First-principles data

r²SCAN+rVV10 predicts that Sr2YPbN in P4/mmm has a formation energy of -0.99 eV/atom.

DFT (r2SCAN) predicts that TaCuAl in Cmcm (no spin) has a formation energy of -0.33 eV/atom.

rev-vdW-DF2 gives Hf25Te52 in R-3 a formation energy of -0.76 eV/atom.

DFT (r2SCAN) gives LiO2 in R-3m a formation energy of -0.99 eV/atom.

r²SCAN+rVV10 predicts that GeSe3S in P31 has a formation energy of -0.17 eV/atom.

DFT (r2SCAN) gives MoNi4P in Pnma a formation energy of -0.25 eV/atom.

DFT (r2SCAN) predicts that Li19Sc4RhGe8 in F-43m (no spin) has a formation energy of -0.47 eV/atom.

HSEsol gives Cu4HgS3 in Amm2 a formation energy of -0.25 eV/atom.

hybrid DFT (HSE06) gives ZnGe2(NH3)2(CH3)2SeS3 in P1 a formation energy of -0.37 eV/atom.

DFT (r2SCAN) predicts that Ba2Sr2BeO5 in C2/m has a formation energy of -2.86 eV/atom.

r²SCAN+U gives CuCoB2O5 in C2/c a formation energy of -1.95 eV/atom.

DFT (r2SCAN) gives Sr4ScO5 in P-3m1 a formation energy of -2.91 eV/atom.

DFT (r2SCAN) gives Y3AlN4 in Pca21 a formation energy of -1.82 eV/atom.

DFT (r2SCAN) predicts that YMo2N3 in P63/mcm has a formation energy of -0.83 eV/atom.

r²SCAN+rVV10 predicts that Bi2Ge2S5 in Pm has a formation energy of -0.35 eV/atom.

r²SCAN+U gives CeAgCl6 in P21/c a formation energy of -1.49 eV/atom.

r²SCAN+rVV10 gives GaNbWS5 in Pm a formation energy of -0.95 eV/atom.

DFT (r2SCAN) gives GaHfN2 in Pm a formation energy of -1.26 eV/atom.

r²SCAN+rVV10 gives LuMnAsTe in P4/nmm a formation energy of -0.98 eV/atom.

DFT (r2SCAN) gives BiGaO3 in P1 a formation energy of -1.67 eV/atom.

r²SCAN+rVV10 gives LiPb4MnTa5S11 in P3m1 a formation energy of -1.09 eV/atom.

r²SCAN+rVV10 gives Zn3O2(CO3) in P2/m a formation energy of -1.58 eV/atom.

DFT (r2SCAN) predicts that CaPd4Ga3 in P63/mmc has a formation energy of -0.70 eV/atom.

DFT (r2SCAN) predicts that LaAu in Pnma (no spin) has a formation energy of -0.90 eV/atom.